DFT results

| crystal | space group | system | method | remark | result |
|---|---|---|---|---|---|
| surface-hydroxylated α-Al2O3(0001) with bridge-bonded OH at an areal density of 15.3 nm⁻² | - | band of the O-H stretch of hydrogen-bonded OH bonded to two Al (one mode per cell) at the reacting site before the step O-H* + SiMe3(NMe2) → O-SiMe3* + HNMe2, 1.4 nm² surface cell | rev-vdW-DF2 | such values missed their lab check in r2SCAN+rVV10 | harmonic frequency ω 3429 cm⁻¹ |
| cobalt disilicide | Fm-3m, cubic | Ru impurity, Δμi ≤ 0 and vacancy E_f ≥ 0 as the only bounds on the rich limits, no limits from other compounds | r2SCAN | this method missed its lab check; this route is in doubt | equilibrium activation energy for diffusion by the Co vacancy mechanism, relative to its most stable site (Co-rich limit) 5.33 eV; activation energy for Co-vacancy-mediated diffusion at equilibrium under Si-rich conditions, referenced to the most stable site 2.97 eV |
| amorphous SiO2 surface with an OH density of 4.1 nm⁻² | - | reaction O-[C6H15Si]* + MoO2Cl2 → O-MoOCl2(O[C6H15Si])* at a full inhibitor layer of butyl(dimethylamino)dimethylsilane (bound by SiMe2(nBu)(NMe2) + H* → SiC6H15* + C2H7N; 2.1 per nm²), 1.45 nm² supercell, gas pressure 10 Pa | transition-state theory on optB88-vdW//r2SCAN+rVV10 | not checked against measurements; one patch of a glass that a learned potential made; the slab has a lower form; with estimated vibrations | log10[k(400 °C)/s⁻¹] for the adsorbed precursor state reacting -1.8 |
| 4H-SiC (P63mc) doped with antimony to 1.3×10²¹ cm⁻³ (2.78% of the silicon sites) | - | dopants: neutral and periodic, site: quasi-cubic, neighbors: 4 C, lattice: undoped r2SCAN, site symmetry: 3m, SOC: off | LAK on r2SCAN geometries | not checked against measurements; another form is close in energy, and other methods may prefer it | dopant-induced VB edge shift (host-core reference) -0.048 eV; fraction of spectral weight preserved at the valence band edge 99 %; antimony character of the valence band edge 1.2 %; shift of the conduction band minimum on doping, referenced to the host atomic cores -0.131 eV; unfolded weight at the conduction band edge Ec 99 %; Sb character at the bottom of the conduction band 7.9 % |
| gaseous AlH(CH3)2 | - | - | PBE0-D3(BJ) | - | Al–C(ligand) bond length at the Al centre 1.953 Å; Al–H(ligand) bond length at the Al centre 1.594 Å; q_IAO(Al) of the central atom 1.03 e; Bader charge of the central Al atom 2.27 e |
| SiO2 on Si(110) | - | Si atom (bonded to 3 Si at 2.35 to 2.41 Å; 2.1 Å from the defect's centre; 3.0 Å into the Si from the interface) at a Si vacancy (charge -1; spin moment 1 μB; 4.8 Å into the Si from the interface) in a stack | PBEsol ΔSCF on HSE06 geometries | atoms' shifts narrowly missed their lab check; one small model of the interface; the mean of any spin-split line; the frozen core made Si's shifts 12% too large in test molecules | Si 2p CLS vs. the average BE inside defect-free Si -0.84 eV |
| gas-phase reaction Ga(NiPr2)3 → GaH(NiPr2)2 + iPrN=CMe2 | - | - | transition-state theory on PBE0-D3(BJ) | not checked against measurements | log10(k∞/s⁻¹) at 200 °C -4.1; log10(k∞/s⁻¹) at 300 °C -1.2; log10(k∞/s⁻¹) at 400 °C 0.9 |
| zinc-blende AlAs | F-43m | interstitial H | DD-RSH-CAM | this method missed its lab check | most positive thermodynamically stable charge state 1 e; minimum stable charge state -1 e |
| free-standing Hf0.5Zr0.5O2 slab (parent phase: polar orthorhombic Pca21, orientation: (001), cation layers: 8) | - | P along c, Hf and Zr ordered on alternate planes, F⁻ adsorption on the positive side and F-for-O substitution on the negative side, 1 of each per 26 Å² | r2SCAN+rVV10 | not checked against measurements; the k-mesh can miss a band edge | ionization potential of the positively poled surface 6.56 eV; IP on the negative side of the polarization 7.33 eV; Eea (positively polarised face) 2.68 eV; electron affinity (negative polarization face) 3.45 eV; computed bandgap energy (counting any surface states) 3.9 eV |
| a-GaZnO (Ga:Zn = 2:1) | - | Zn atom (bonded to 4 O; 2.27 Å from the defect) at an O vacancy (charge +2; the missing O was bonded to 2 Ga and 2 Zn; nearest metals Ga at 1.8 Å, Zn at 2.3 Å, Zn at 2.6 Å, Ga at 2.6 Å and Zn at 3.0 Å) | r2SCAN | such values missed their lab check; a learned potential made the glass; includes a lasting rearrangement of the glass | C_Q (e²qQ/h) of ⁶⁷Zn 35.3 MHz; ηQ 0.63 |
| sinoite (disilicon dinitride oxide) | - | V_Si-V_O, charge 0, spin 1, about C1 symmetry, nucleus: Si with 1 O at 1.63 Å and 3 N at 1.69 to 1.74 Å, 1.69 Å from the atom with the most spin, the lower in isotropic coupling's size of 2 such | r2SCAN on HSE06 geometries | the ground state is unsure | Voronoi spin population of the atom 0.005 electrons |
| gas-phase reaction MoI5 → MoI4 + I | - | - | ωB97M-V//PBE0-D3(BJ) | unsure, as CCSD(T) disagrees | DH_298 (bond dissociation enthalpy) 31.0 kJ mol⁻¹; ΔrG (298 K, 1 bar) -7 kJ mol⁻¹; ΔrG (500 K, 1 bar) -34 kJ mol⁻¹; ΔrG (700 K, 1 bar) -60 kJ mol⁻¹ |
| the transition state of the gas-phase oxidative addition CuCl + HI → CuHClI | - | triplet path | ωB97X-D3(BJ) | - | I···H separation in the bond undergoing cleavage 1.65 Å; I-H Mayer bond order (breaking bond) 0.84; d(Cu–I) of the forming bond 2.82 Å; Mayer bond order (MBO) of the Cu–I bond being formed 0.41; d(Cu–H) of the forming bond 2.23 Å; Mayer bond order (MBO) of the Cu–H bond being formed 0.16 |
| TiN | Fm-3m | under a constant hydrostatic pressure of 4 GPa, in shear on (110) along [1-10], other stresses relaxed, stress and strain counted from the hydrostatic state | PBEsol | not checked against measurements; in r2SCAN an instability sets in before the peak | ideal shear strength (ISS) taken as the first peak in true stress 34.9 GPa; critical engineering shear strain at the stress peak 21 % |
| bare Mo(110) surface | - | reaction [C2H5O]* + Ru(tmm)(CO)3 → [C2H5O]Ru(tmm)(CO)2* + CO (Ru(tmm)(CO)3 = tricarbonyl(trimethylenemethane)ruthenium) at a full inhibitor layer of ethanol (bound by EtOH → C2H5O* + ½ H2; 5.9 per nm²), 1.54 nm² supercell, gas pressure 10 Pa | transition-state theory on r2SCAN+rVV10 | not checked against measurements; from a constrained structure, not a true saddle; with estimated vibrations | log10 of the pre-exponential factor for the reaction from the adsorbed state in s⁻¹ at 250 °C 10.6; log10[k(250 °C)/s⁻¹] for the adsorbed precursor state reacting -14.5 |
| amorphous HfO2 surface with an OH density of 6.7 nm⁻² | - | reaction C3H7Cl2OSi* + H* → C3H8Cl2OSi at a full inhibitor layer of trichloro(propyl)silane (bound by Si(nPr)Cl3 + H* → SiC3H7Cl2* + HCl; 2.5 per nm²), surface cell area 1.19 nm² | optB88-vdW//r2SCAN+rVV10 | r2SCAN+rVV10 missed its lab check on layers' densities and losses; one patch of a glass that a learned potential made | activation barrier 1.09 eV; ΔE_rxn (adsorbed products) 1.02 eV; reaction energy ΔE, products fully separated 2.67 eV; gaseous product desorption energy 1.64 eV |